Calculated properties

With r²SCAN on r²SCAN+rVV10 geometries, we obtain for a surface Zr atom (bonded to 6 O, and to Cl of the adsorbate; 1.5 Å below the adsorbate-free surface's top heavy atom; one of 2 alike) beside reacted PCl3 (split into ClP (on O) and 2 × Cl (on Zr)) on hydroxylated monoclinic ZrO2(-111), with 4.5 bridging OH per nm² (coverage 0.75 per nm²) (remark: other products may be lower) an initial-state Bader charge of Zr (no core hole) of 2.64 e, a Bader atomic charge q(Zr) in the core-hole final state, hole charge counted of 2.67 e and a highest minus lowest initial-state Zr 3d5/2 core-level shift (CLS) among like atoms of 0.07 eV.